{"compound": "MgTi2Zn", "space_group": "P4mm, no. 99", "method": "r²SCAN", "phonon resistivity ρph perpendicular to c at T = 300 K [μΩ cm]": 64.29, "ρph(300 K) along c [μΩ cm]": 50.89, "electron-phonon coupling parameter": 0.655}
{"compound": "VTa3", "space_group": "P4/mmm", "method": "GGA-PBEsol", "phonon resistivity ρph perpendicular to c at T = 300 K [μΩ cm]": 17.67, "ρph(300 K) along c [μΩ cm]": 17.55, "electron-phonon coupling parameter": 1.102, "300 K electron mean free path [nm]": 2.610}
{"compound": "VMo", "space_group": "P4/nmm, no. 129", "system": "2 + 2 superlattice", "method": "r²SCAN", "phonon resistivity ρph perpendicular to c at T = 300 K [μΩ cm]": 6.827, "ρph(300 K) along c [μΩ cm]": 7.401, "electron-phonon coupling parameter": 0.336, "300 K electron mean free path [nm]": 9.793}
{"compound": "TiTaCN", "space_group": "R-3m, no. 166", "method": "r²SCAN", "phonon resistivity ρph perpendicular to c at T = 300 K [μΩ cm]": 20.89, "ρph(300 K) along c [μΩ cm]": 52.60, "electron-phonon coupling parameter": 0.747, "300 K electron mean free path [nm]": 4.456}
{"compound": "TiCuAl4", "space_group": "P4/mmm, no. 123", "method": "r²SCAN", "phonon resistivity ρph perpendicular to c at T = 300 K [μΩ cm]": 17.32, "ρph(300 K) along c [μΩ cm]": 27.24, "electron-phonon coupling parameter": 0.414, "300 K electron mean free path [nm]": 6.904}
{"compound": "WPtCu", "space_group": "P-6m2, no. 187", "method": "GGA-PBEsol", "remark": "doubtful: the k-mesh, or the interpolation on it, may be too coarse", "phonon resistivity ρph perpendicular to c at T = 300 K [μΩ cm]": 20.34, "ρph(300 K) along c [μΩ cm]": 10.22, "electron-phonon coupling parameter": 0.332, "300 K electron mean free path [nm]": 7.757}
{"compound": "Ni5CuAl4", "space_group": "P4/mmm, no. 123", "method": "r²SCAN", "phonon resistivity ρph perpendicular to c at T = 300 K [μΩ cm]": 5.823, "ρph(300 K) along c [μΩ cm]": 8.649, "electron-phonon coupling parameter": 0.205, "300 K electron mean free path [nm]": 17.84}
{"compound": "Zr2BTe", "space_group": "P63/mmc, no. 194", "method": "r²SCAN", "phonon resistivity ρph perpendicular to c at T = 300 K [μΩ cm]": 33.02, "ρph(300 K) along c [μΩ cm]": 47.60, "electron-phonon coupling parameter": 0.488, "300 K electron mean free path [nm]": 4.652}
{"compound": "MgZn5", "space_group": "P-6m2, no. 187", "method": "r²SCAN", "phonon resistivity ρph perpendicular to c at T = 300 K [μΩ cm]": 8.313, "ρph(300 K) along c [μΩ cm]": 8.852, "electron-phonon coupling parameter": 0.429, "300 K electron mean free path [nm]": 14.04, "experimental value": "MgZn5 (phase not stated): resistivity 23.697 μΩ cm (polycrystal, 313 K, electrical conductivity, deformed sample)"}
{"compound": "TiZn2Ge", "space_group": "P4/mmm, no. 123", "method": "r²SCAN", "phonon resistivity ρph perpendicular to c at T = 300 K [μΩ cm]": 9.010, "ρph(300 K) along c [μΩ cm]": 12.15, "electron-phonon coupling parameter": 0.212, "300 K electron mean free path [nm]": 14.77}
{"compound": "SrNiCu2", "space_group": "R-3m", "method": "r²SCAN", "phonon resistivity ρph perpendicular to c at T = 300 K [μΩ cm]": 5.659, "ρph(300 K) along c [μΩ cm]": 24.58, "electron-phonon coupling parameter": 0.162, "300 K electron mean free path [nm]": 18.03}
{"compound": "RuPt2Zn", "space_group": "P4/mmm, no. 123", "method": "r²SCAN", "phonon resistivity ρph perpendicular to c at T = 300 K [μΩ cm]": 17.31, "ρph(300 K) along c [μΩ cm]": 16.96, "electron-phonon coupling parameter": 0.464, "300 K electron mean free path [nm]": 4.901}